DFT results

Within HSE06 hybrid DFT, a Cu interstitial defect in corundum (alumina) (charge +3, spin 1, about S6 symmetry, nucleus: Al with 6 O at 1.81 to 2.12 Å, 3.73 Å from the atom with the most spin, mean of 6 alike) is found to have a quadrupole coupling eQVzz/h of ²⁷Al of 4.09 MHz, a field-gradient asymmetry η of 0.64, a net spin on the atom (in its Voronoi cell) of 0.002 electrons, a net p spin on the atom (in its PAW sphere) of 0.001 electrons and a net d spin on the atom (in its PAW sphere) of 0.001 electrons. A Ge substitutional on Al in aluminum nitride (AlN) (charge 0, spin 1/2, about Cs symmetry, nucleus: Al with 4 N at 1.86 to 1.89 Å, 3.2 Å from the atom with the most spin) was studied in HSE06 hybrid DFT (remark: this charge is never the stable one), where its quadrupole coupling eQVzz/h of ²⁷Al equals 1.71 MHz, its field-gradient asymmetry η equals 0.74, its net spin on the atom (in its Voronoi cell) equals 0.015 electrons, its net s spin on the atom (in its PAW sphere) equals 0.002 electrons, its net p spin on the atom (in its PAW sphere) equals 0.004 electrons and its net d spin on the atom (in its PAW sphere) equals 0.002 electrons.